With PBEsol ΔSCF on r²SCAN+rVV10 geometries, we obtain for a C atom (bonded to H and 3 F) of intact adsorbed CHF3 on amorphous HfO2 with 6.7 OH per nm² (coverage 0.84 per nm²) (remark: not checked against measurements; one small patch, and a learned potential made the glass) a shift in carbon 1s binding energy from that of carbon bonded to H and 3 F in CHF3 vapour of -1.87 eV.